| formula | symmetry | system | theory | remark | CBM depth below vacuum [eV] | lab value |
|---|---|---|---|---|---|---|
| indium gallium selenide InGa2Se3 | - | germanium-for-indium substitution (site 2 of 2) in a sheet, 16.7% Ge | DFT-HSE06 | doubtful: the k-mesh, or the interpolation on it, may be too coarse | 3.81 | - |
| double perovskite MgLa2TiO6 | - | (010) slab, 8.4 Å film | DFT (LDA) | - | 3.18 | - |
| rutile SnO2 | P42/mnm | (001) surface, 8.0 Å film | revPBE+D3(BJ) | - | 6.20 | SnO2 (P42/mnm): electron affinity = 5 eV |
| β-Cu2P2O7 | C2/m | (110) surface, 5.2 Å film | DFT-PBE | - | 6.69 | - |
| antifluorite lithium sulfide | Fm-3m | (110) slab, 6.0 Å film | DFT-r2SCAN | - | 1.88 | - |
| monoclinic zirconia | - | (010) slab, 5.2 Å film | vdW-DF-cx | - | 1.31 | ZrO2 (phase not stated): electron affinity = 2.5 eV |
| Mo3S5Se | Cm | free-standing 2D crystal, 2 layers | HSE06@PBE | doubtful | 4.00 | - |
| GeSiO4 | P-421m | (100) slab, 6.5 Å film | PBE0@PBE | - | 4.59 | - |